First-principles data

a test of r²SCAN+U's magnetic order (no splitting calculated) gives the aluminum vanadium oxide AlV2O4 (space group Imma, No. 74) (remark: not an altermagnet) an average altermagnetic splitting ⟨ΔE⟩ from HSE06 of 0.000 eV.

a test of r²SCAN+U's magnetic order (no splitting calculated) gives the yttrium iron oxide Y3FeO6 (space group Cmc21, No. 36) (remark: not an altermagnet) an average altermagnetic splitting ⟨ΔE⟩ from HSE06 of 0.000 eV.

a study of an altermagnet's splitting in HSE06 (with r²SCAN's k-mesh correction) gives Rh2O3(II)-type Fe2O3 (space group Pbcn) (remark: from a coarse k-mesh) an average altermagnetic splitting ⟨ΔE⟩ from HSE06 of 0.046 eV.

HSE06 gives YMn2GaZr2N6 (space group Cm) an average altermagnetic splitting ⟨ΔE⟩ from HSE06 of 0.049 eV.